freestanding HfO2 membrane with (100) faces and 6 cation layers, derived from the antipolar orthorhombic Pbca polymorph, indexed on a 10.0 × 5.2 × 5.0 Å cell, with 2 × (O replaced by NH) on each face per 26 Å² cell; r²SCAN+rVV10 (remark: not checked against measurements); vertical distance from cation layer 1 to cation layer 2, counted from the surface and averaged over the upper and lower faces: 2.169 Å; vertical distance from cation layer 2 to cation layer 3, counted from the surface and averaged over the upper and lower faces: 2.680 Å; vertical distance from cation layer 3 to cation layer 4, counted from the surface and averaged over the upper and lower faces: 2.296 Å
unsupported 6-cation-layer (001) slab cleaved from ferroelectric o-Hf0.5Zr0.5O2 (Pca21), polar axis c, Hf and Zr in alternate planes, 1×2 cell, with 3 × (OH⁻ added on the positive face and H⁺ added on the negative face) per 53 Å² cell; r²SCAN+rVV10 (remark: not checked against measurements); distance between cation planes 1 and 2, counting from the positively polarised side: 2.537 Å; distance between cation planes 2 and 3, counting from the positively polarised side: 2.536 Å; distance between cation planes 3 and 4, counting from the positively polarised side: 2.538 Å; distance between cation planes 4 and 5, counting from the positively polarised side: 2.540 Å; distance between cation planes 5 and 6, counting from the positively polarised side: 2.535 Å
a free-standing (0001) film of 4 cation layers cut from α (corundum, R-3c) Ga2O3, indexed on a 5.0 × 5.0 × 13.4 Å cell, bare; r²SCAN+rVV10 (remark: not checked against measurements); vertical distance from cation layer 1 to cation layer 2, counted from the surface and averaged over the upper and lower faces: 1.798 Å; vertical distance from cation layer 2 to cation layer 3, counted from the surface and averaged over the upper and lower faces: 2.363 Å
a free-standing (111) film of 5 cation layers cut from polar orthorhombic (Pca21) ZrO2, polar axis c, with 2 × (O replaced by NH) on each face per 46 Å² cell; r²SCAN+rVV10 (remark: not checked against measurements); distance between cation planes 1 and 2, counting from the positively polarised side: 2.972 Å; distance between cation planes 2 and 3, counting from the positively polarised side: 2.986 Å; distance between cation planes 3 and 4, counting from the positively polarised side: 2.988 Å; distance between cation planes 4 and 5, counting from the positively polarised side: 2.911 Å
freestanding (0001)-oriented film of wurtzite AlN (P63mc, 4 cation layers thick), 2×2 cell, with 1 × (N³⁻ added on the positive face and N³⁻ taken off on the negative face) per 33 Å² cell; r²SCAN+rVV10 (remark: not checked against measurements); distance between cation planes 1 and 2, counting from the positively polarised side: 2.477 Å; distance between cation planes 2 and 3, counting from the positively polarised side: 2.483 Å; distance between cation planes 3 and 4, counting from the positively polarised side: 2.459 Å
a free-standing (110) film of 13 cation layers cut from anatase (I41/amd) TiO2, bare; r²SCAN+rVV10 (remark: not checked against measurements); vertical distance from cation layer 1 to cation layer 2, counted from the surface and averaged over the upper and lower faces: 0.779 Å; vertical distance from cation layer 2 to cation layer 3, counted from the surface and averaged over the upper and lower faces: 1.657 Å; vertical distance from cation layer 3 to cation layer 4, counted from the surface and averaged over the upper and lower faces: 1.147 Å; vertical distance from cation layer 4 to cation layer 5, counted from the surface and averaged over the upper and lower faces: 1.449 Å; vertical distance from cation layer 5 to cation layer 6, counted from the surface and averaged over the upper and lower faces: 1.275 Å; vertical distance from cation layer 6 to cation layer 7, counted from the surface and averaged over the upper and lower faces: 1.353 Å